DFT results

We ran r2SCAN on RbBa2Nb3O10 (P4/mmm) and found that its net magnetic moment μ is 0.0 μB/atom.
When In2AuCuTe4 (P-42m) is calculated with r²SCAN with spin-orbit coupling, the proportion of conduction band edge spin polarization along one axis, r2SCAN meta-GGA is 50 %, the r²SCAN-calculated overall uniaxial share of spin polarisation at the conduction band edge is 50 % and the valley splitting Δ_v of the valence band edge at the r²SCAN level is 0.000 meV.
We ran r²SCAN+U on Li3FeIn2O6 (C2/m) and found that its theoretical minimum direct band gap is 2.68 eV.
We ran r²SCAN+U on CoMgF6 (R-3) and found that its maximum on-site magnetic moment is 0.88 μ_B, its saturation magnetisation μ_0M_s is 0.00 T and its lowest energy among non-FM spin configurations, referenced to FM is 0.0 meV per magnetic atom.
When Lu4Cu6S9 (P-1) is calculated with r2SCAN, the net magnetic moment μ is 0.0 μB/atom.
We ran HSEsol on Al2CaTe4 (I-4) and found that its volume per atom is 33 Å^3/atom.
We ran r2SCAN on Na2PtC2 (P-3m1) and found that its crystal density is 4.87 g/cm^3, its energy above the convex hull of competing phases is -6 meV atom⁻¹ and its E_coh is 4.75 eV per atom.
When Ca2NiGe6 (C2/m) is calculated with r2SCAN, the crystal density is 5.39 g/cm^3, the energy above the convex hull of competing phases is 31 meV atom⁻¹, the E_coh is 3.98 eV per atom and the DOS at E_F is 0.25 per eV per atom.
We ran r2SCAN on GdSeF (P4/nmm) and found that its crystal density is 7.71 g/cm^3, its energy above the convex hull of competing phases is -5 meV atom⁻¹ and its E_coh is 5.63 eV per atom.
We ran r²SCAN+U on NaFeOF2 (Pna21) and found that its crystal density is 3.86 g/cm^3 and its energy above the convex hull of competing phases is 83 meV atom⁻¹.
We ran r²SCAN+U on TiCrO4 (Pmn21) (remark: the magnetic order is undecided) and found that its maximum on-site magnetic moment is 1.85 μ_B, its saturation magnetisation μ_0M_s is 0.36 T, its spin polarization ratio at the Fermi energy (absolute value) is 100 % and its lowest energy among non-FM spin configurations, referenced to FM is 0.0 meV per magnetic atom.
When CrLi2O3 (Immm) is calculated with r²SCAN+U, the volume per atom is 8 Å^3/atom.